Task: estimate the DFT (r2SCAN) result for Ni replacing Pt in Pt2B (space group #194) (1 in every 16 substituted).
Answer: substitutional energy 0.18 eV

Task: estimate the DFT (PBEsol) result for Mo substituting for V in SrAgVO4 (space group P21/m) (1 in 4).
Answer: substitutional energy 2.52 eV

Task: estimate the r2SCAN+D3(BJ)-ATM result for Zr replacing Cd in Sr2PbO4-type SnCd2O4 (1 in every 8 substituted).
Answer: substitutional energy -3.62 eV

Task: estimate the DFT (PBEsol) result for V substituting for Sn in Sr2SnO4 (space group P42/ncm) (1 in 4).
Answer: substitutional energy -2.04 eV

Q: What does DFT (r2SCAN) give for Fe replacing Co in CoRuTaTi (space group #47) (1 in every 8 substituted)?
A: The substitutional energy is 0.35 eV.

Q: What does DFT (r2SCAN) give for Se replacing Te in Na3TeF (space group #166) (1 in every 7 substituted)?
A: The substitutional energy is -0.27 eV.

Q: What does OFR2 give for Nb replacing Mo in Ni5Mo (space group #216) (1 in every 4 substituted) (remark: doubtful: it includes the strain energy of another functional's geometry)?
A: The substitutional energy is -1.43 eV.

Q: What does AM05 give for Nb substituting for Ta (site 2 of 3) in Ta5Rh (space group P4/mmm) (1 in 20) (remark: doubtful: it includes the strain energy of another functional's geometry)?
A: The substitutional energy is 0.10 eV.

Q: What does DFT (LDA) give for Si replacing P in GaIn3PSb3 (space group #1) (1 in every 4 substituted) (remark: doubtful)?
A: The substitutional energy is 1.08 eV.

Task: estimate the PET-OMAD-S (machine-learned potential) result for Nb substituting for Zr in Zr3Au3Cu2 (space group P-62m) (1 in 9).
Answer: substitutional energy 1.21 eV

Q: What does DFT (r2SCAN) give for N substituting for C in tetragonal YC2 (space group I4/mmm) (1 in 16)?
A: The substitutional energy is -0.97 eV.

Task: estimate the TM result for Ge replacing Sb in AgSrBaSb (space group #216) (1 in every 8 substituted) (remark: doubtful).
Answer: substitutional energy 1.16 eV

Task: estimate the hybrid DFT (HSE06) result for Ba replacing K (8-fold site) in K2P3 (space group #70) (1 in every 16 substituted) (remark: doubtful: it includes the strain energy of another functional's geometry).
Answer: substitutional energy -0.26 eV

Q: What does DFT (PBEsol) give for Al replacing Zn in ZnHgTe2 (space group #186) (1 in every 8 substituted) (remark: doubtful)?
A: The substitutional energy is 0.62 eV.

Q: What does DFT (LDA) give for Al substituting for Ge (site 2 of 2) in SnGe2SiSe8 (space group P2) (1 in 8) (remark: doubtful: it includes the strain energy of another functional's geometry)?
A: The substitutional energy is -0.72 eV.

Q: What does DFT (PBEsol) give for S replacing Si in C40 CrSi2 (1 in every 18 substituted)?
A: The substitutional energy is 2.35 eV.